Calculated properties

According to r²SCAN, the Mg-Zr-Cu compound Mg₁₄ZrCu in P-6m2, hexagonal has an average Mg Bader charge of 0.60 e, an average Zr Bader charge of -5.91 e and an average Cu Bader charge of -2.34 e.
At the r²SCAN level, the calcium gallium germanide Ca₃Ga₄Ge₄ in C2/m, monoclinic shows an average Ca Bader charge of 1.39 e, an average Ga Bader charge of -0.19 e and an average Ge Bader charge of -0.85 e.
At the r²SCAN level, the barium rhodium germanide Ba₂Rh₃Ge in R-3m, rhombohedral shows an average Ba Bader charge of 1.08 e, an average Rh Bader charge of -0.65 e and an average Ge Bader charge of -0.22 e.
According to r²SCAN, the lanthanum zinc silicide La₈Zn₂Si in C2/m, monoclinic has an average La Bader charge of 0.67 e, an average Zn Bader charge of -1.65 e and an average Si Bader charge of -2.04 e.
At the r²SCAN level, the Ti-Ta-Sn compound TiTa₅Sn₂ in P-4m2, tetragonal shows an average Ti Bader charge of 1.09 e, an average Ta Bader charge of 0.18 e and an average Sn Bader charge of -1.00 e.
At the r2SCAN+rVV10 level, Ra2Cu2NpSe5 in C2/m shows an average Ra Bader charge of 1.48 e, an average Cu Bader charge of 0.36 e, an average Np Bader charge of 1.84 e and an average Se Bader charge of -1.10 e.
At the r²SCAN level, La2PtAl3 in P63/mmc shows an average La Bader charge of 1.09 e, an average Pt Bader charge of -3.19 e and an average Al Bader charge of 0.34 e.
At the r2SCAN+U+rVV10 level, the rubidium manganese bromide Rb₄MnBr₆ in R-3c, rhombohedral shows an average Rb Bader charge of 0.84 e, an average Mn Bader charge of 1.35 e and an average Br Bader charge of -0.79 e.
At the r²SCAN level, the thallium calcium hafnium fluoride TlCaHfF₇ in Cmcm, orthorhombic shows an average Tl Bader charge of 0.92 e, an average Ca Bader charge of 1.70 e, an average Hf Bader charge of 2.92 e and an average F Bader charge of -0.79 e.
According to r2SCAN+rVV10, the chromium rhodium selenide CrRhSe₄ in C2/m, monoclinic has an average Cr Bader charge of 1.19 e, an average Rh Bader charge of 0.32 e and an average Se Bader charge of -0.38 e.
At the r²SCAN level, the Sc-V-Fe compound ScVFe₂ in P4/mmm, tetragonal shows an average Sc Bader charge of 1.35 e, an average V Bader charge of 0.76 e and an average Fe Bader charge of -1.06 e.
According to r²SCAN, ordered TiTa₀.₅Nb₀.₅ in F-43m, cubic has an average Ti Bader charge of 0.82 e, an average Ta Bader charge of -1.06 e and an average Nb Bader charge of -0.58 e.
At the r²SCAN level, the barium ruthenium oxide Ba₅Ru₂O₁₀ in P6₃/mmc, hexagonal shows an average Ba Bader charge of 1.57 e, an average Ru Bader charge of 2.03 e and an average O Bader charge of -1.19 e.
At the r²SCAN level, Y5Pd4Ga in P4/mmm shows an average Y Bader charge of 1.62 e, an average Pd Bader charge of -1.66 e and an average Ga Bader charge of -1.48 e.
According to r²SCAN, the Sc-Hf-Au-Ga compound ScHfAu₂Ga₂ in P-6m2, hexagonal has an average Sc Bader charge of 1.58 e, an average Hf Bader charge of 1.77 e, an average Au Bader charge of -1.52 e and an average Ga Bader charge of -0.16 e.
At the r²SCAN level, the yttrium silver fluoride YAg₂F₆ in Immm, orthorhombic shows an average Ag Bader charge of 1.08 e, an average Y Bader charge of 2.41 e and an average F Bader charge of -0.76 e.
At the r²SCAN level, ordered ScSe₀.₂S₀.₈ in Immm, orthorhombic shows an average Sc Bader charge of 1.61 e, an average Se Bader charge of -1.52 e and an average S Bader charge of -1.64 e.
According to r2SCAN+U+rVV10, the rubidium tin vanadium fluoride RbSn₂VF₈ in P-1, triclinic has an average Rb Bader charge of 0.91 e, an average Sn Bader charge of 1.61 e, an average V Bader charge of 2.11 e and an average F Bader charge of -0.78 e.
According to r²SCAN, Cu₂ZrTeSe₂ in C2/m, monoclinic has an average Cu Bader charge of 0.28 e, an average Zr Bader charge of 1.84 e, an average Te Bader charge of -0.66 e and an average Se Bader charge of -0.87 e.
At the r2SCAN+U level, MgMn(SeO4)2 in I-4m2 shows an average Mg Bader charge of 1.81 e, an average Mn Bader charge of 1.66 e, an average Se Bader charge of 2.99 e and an average O Bader charge of -1.18 e.
At the r2SCAN+rVV10 level, the potassium neptunium tin sulfide K₃NpSn₂S₆ in C2/m, monoclinic shows an average K Bader charge of 0.80 e, an average Np Bader charge of 2.00 e, an average Sn Bader charge of 1.20 e and an average S Bader charge of -1.13 e.
At the r²SCAN level, the Y-Co-Cu compound Y₁₂Co₆Cu in Im-3, cubic shows an average Y Bader charge of 1.20 e, an average Co Bader charge of -1.82 e and an average Cu Bader charge of -2.02 e.
According to r²SCAN, the titanium oxide Ti₃O in P-31c, trigonal has an average Ti Bader charge of 0.49 e and an average O Bader charge of -1.48 e.
According to r2SCAN+rVV10, K7O2I3 in Cmmm has an average K Bader charge of 0.79 e, an average O Bader charge of -1.52 e and an average I Bader charge of -0.83 e.